Simulation summary

Within r²SCAN+U, monoclinic SrAg2CrF8 in P2/m (remark: has imaginary modes) is found to have a most negative phonon frequency of -32 cm-1.

Within DFT-r2SCAN, rhombohedral MgSn(SO4)3 in R3c (remark: has imaginary modes) is found to have a most negative phonon frequency of -76 cm-1 and a highest lattice vibrational frequency of 1382 cm-1.